Simulation summary

formula & symmetry & theory & remark & magnetic moment per atom [μB/atom] \\
\hline
Bi8 O48 Rh1 Sc6 Sr16 Tl1 & P-1 & r2SCANh & - & 0.0 \\
Sm2LuMnO6 & P21/c & r2SCAN+U & 4f moments left out & 0.0 \\
As1 C2 Cr2 Ta1 & P6_3/mmc & r²SCAN & - & 0.7 \\
magnesium nickel oxide (Mg4NiO5) & Fdd2 & r²SCAN & - & 0.0 \\